First-principles data

Ti5Nb (P6/mmm); DFT (PBEsol) (remark: doubtful: the cell and its end members may not have kept one structure); mixing energy relative to Ti and Nb in the P6/mmm structure: 20.62 meV atom⁻¹
TiNb2 (P63/mmc); r2SCAN meta-GGA (remark: doubtful: the cell and its end members may not have kept one structure); mixing energy relative to Ti and Nb in the P6/mmm structure: 3.981 meV atom⁻¹